Simulation summary

Fe2Si8As3P5 (space group P1), P1 order with 47% unlike pairs by DFT (r2SCAN) -> total energy minus that of the P1 configuration in which 58% of pairs are unlike 4.970 meV atom⁻¹